First-principles data

Be1 Cd3 Te4 (space group I-42m, no. 121) | r2SCAN+rVV10 | atomic volume: 31 Å³ per atom